First-principles data

Calculations on tetragonal La₂P₃Pd₄ (100) [#119] (slab thickness = 8.3 Å) with PBEsol yield a WF of 4.01 eV.
With r²SCAN+SOC, we obtain for monoclinic GaIn₂N₅Sc₂ (100) [#12] (slab thickness = 13.8 Å) a WF of 5.26 eV.
Calculations on the (101) surface of TaRh [P4/mmm] (9.1 Å film) with HISS+SOC (remark: doubtful: the cells may differ in a second way, such as a distortion that only some of them made, so their differences needn't come from the stated change) yield a WF of 4.71 eV.
With HISS, we obtain for the (101) surface of VMo4Ir5 [P4/mmm] (10.8 Å film) a WF of 4.39 eV.
Calculations on a (110) film of Au₂NiZn (thickness ≈ 8 Å) with PBEsol yield a WF of 4.97 eV.
Calculations on a (110) film of Co₂MgNb (thickness ~11 Å, In replacing the outermost Mg atoms) with HSEsol (remark: doubtful) yield a WF of 4.50 eV.
Calculations on the (11-20) surface of Hf4InC2As [P-6m2] (6.7 Å film) with PBEsol yield a WF of 3.64 eV.
Calculations on cubic AlAu₄ (001) [#198] (slab thickness = 13.8 Å) with r²SCAN+SOC yield a WF of 4.87 eV.
With r²SCAN+SOC, we obtain for monoclinic Ge₄Hf₂Ti₃ (010) [#14] (slab thickness = 10.3 Å) a WF of 3.42 eV.
Calculations on hexagonal AuCa₃Ge₂In₃ (10-10) [#189] (slab thickness = 19.0 Å) with PBEsol yield a WF of 3.20 eV.
Calculations on tetragonal Ga₃NiRh₂ (101) [#123] (slab thickness = 11.3 Å) with HSE12+SOC yield a WF of 3.88 eV.
With r2SCAN, we obtain for tetragonal CuGe₂Hf (100) [#129] (slab thickness = 7.5 Å) a WF of 4.46 eV.